Simulation summary

Within PBEsol, TiGeO<sub>4</sub>(100) surface (I-4m2, tetragonal) (3.7 Å film) is found to have a CBM depth below vacuum of 4.69 eV.
CdAl<sub>4</sub>SbAsP<sub>2</sub>Se (Pm, monoclinic) was studied in r²SCAN, where its directional harmonic mean hole mass ⟨1/m<sub>h</sub>*⟩⁻¹ equals 0.332 m_e and its energy of mixing ΔE<sub>mix</sub> (reference states: CdAl<sub>4</sub>SbAs<sub>3</sub>Se and CdAl<sub>4</sub>SbP<sub>3</sub>Se, both in space group Pm) equals -0.065 meV atom⁻¹.
A (0001) film of RuIr<sub>2</sub>Co<sub>2</sub> (about 10 Å thick (on the ordered crystal's own axes)) was studied in PBEsol, where its lattice constant a equals 2.637 Å, its average nearest-neighbour interatomic distance equals 2.533 Å and its distance between the outermost atomic planes equals 8.130 Å.
Within WC, CaCd<sub>3</sub>Zn<sub>2</sub>N<sub>2</sub>As<sub>2</sub> (Pm, monoclinic) (remark: doubtful: it includes the strain energy of another functional's geometry) is found to have a formation energy of -0.17 eV atom⁻¹.
LaInZnSe<sub>3</sub> (P2<sub>1</sub>/m, monoclinic) was studied in AM05, where its directional harmonic mean hole mass ⟨1/m<sub>h</sub>*⟩⁻¹ equals 0.441 m_e.
A neutral Te-on-I antisite in Ga2Te2BrI (Cm) (36-atom cell, from the pure elements) was studied in PET-OMat-S+D3(BJ) (machine-learned potential), where its defect formation energy equals 1.77 eV.
Within r²SCAN, MoRuCoAl<sub>9</sub> (R3, rhombohedral) is found to have a maximum atom-resolved spin moment of 1.361 μ_B.
Within HSE06, Sr4Cd2Bi3Sb (Cm) is found to have a formation energy of -0.87 eV atom⁻¹.
Ta<sub>8</sub>Sn(110) surface (I4/mmm, tetragonal) (20.8 Å film) was studied in LDA (remark: doubtful: it includes the strain energy of another functional's geometry), where its specific surface energy equals 3.31 J/m^2.
LaBi2Sb2 (Cmcm) was studied in r²SCAN (remark: doubtful: it includes the strain energy of another functional's geometry), where its formation energy equals -0.48 eV atom⁻¹.
P substituting for Se (next to 1 Mo and 2 Ti) in TiMo2NbSe8 (Pmm2) (1 in 16) was studied in SOGGA11, where its DOS near E<sub>F</sub> (about ±0.4 eV) equals 0.474 states/eV per atom.
As measured, Ni3Fe (Pm-3m) has an ordered moment of 3.1 μB (single crystal, for Fe, 300 K, atomically ordered, neutron scattering). awaruite (Ni<sub>3</sub>Fe) was studied in PBEsol, where its DOS near E<sub>F</sub> (about ±0.2 eV) equals 0.742 states/eV per atom, its mean magnitude of the group velocity on the Fermi surface equals 2.972 10⁵ m/s, its spin polarization around the Fermi energy equals -57.50 % and its maximum atom-resolved spin moment equals 2.870 μ_B.
Within HSE06, Cu substituting for Zn (site 2 of 3) in Mg2Zn5Te7 (Imm2) (1 in 10) is found to have a computed largest eigenvalue gap in the neighborhood of the Fermi level of 2.046 eV and a computed energy of the lowest unoccupied state relative to the highest occupied state of 0.000 eV.
An aluminum-for-tantalum substitution (Al<sub>Ta</sub>) in B1 TaC (1 in 16) was studied in r2SCAN+SOC (remark: doubtful), where its ΔE<sub>sub</sub> equals 1.72 eV.
A neutral hydrogen interstitial defect (H<sub>i</sub>) in Ga<sub>5</sub>AlSb<sub>6</sub> (Pmm2, orthorhombic) (24-atom cell) was studied in r²SCAN, where its computed energy of the lowest unoccupied state relative to the highest occupied state equals 0.000 eV.
Within r²SCAN, a magnesium-for-zirconium substitution (Mg<sub>Zr</sub>) in c-Zr<sub>3</sub>N<sub>4</sub> (1 in 12) is found to have a lattice constant a of 6.756 Å, a mean dopant-site bond length (CN = 8) of 2.386 Å and a volumetric strain based on volume per atom of -0.930 %.